Simulation summary

Within PBE, Mo replacing Ta (Mo_Ta) in TaP (space group P-6m2, no. 187) (under -1.2% of biaxial strain in the (0001) plane, 1 in 18) is found to have a substitution energy of 0.53 eV.
Ta replacing Mo (Ta_Mo) in MoWSe₂Te₂ (space group P-6m2, no. 187) (1 in 4) was studied in r2SCAN (remark: doubtful: it includes the strain energy of another functional's geometry), where its substitution energy equals 0.13 eV.
S replacing Se (S_Se) in BiSbSeTe₂ (space group R3m, no. 160) (1 in 7) was studied in PBE+D3(BJ), where its substitution energy equals -0.09 eV.
Cd replacing Ga (Cd_Ga) (next to 1 Ga and 3 S) in Ga₂SeS (space group P-6m2, no. 187) (1 in 16) was studied in PBE+D3 (remark: doubtful: it includes the strain energy of another functional's geometry), where its substitution energy equals 0.94 eV.